diamond cubic silicon, substitutional Cu impurity (Cu_Si), charge 0, spin 1/2, about Cs symmetry, nucleus: Si with 3 Si at 2.34 to 2.37 Å and 1 Cu at 2.37 Å, with the most spin, mean of 2 alike by r2SCAN on HSE06 geometries (remark: not the lowest state that a search found; not HSE06's ground state; may be spin-contaminated; sensitive to the k-mesh; rough, as it's sensitive to the k-mesh; the isotropic part lacks core polarization) => ²⁹Si isotropic hyperfine coupling constant -98.5 MHz, anisotropic ²⁹Si hyperfine constant b (A∥ = a + 2b) -22.2 MHz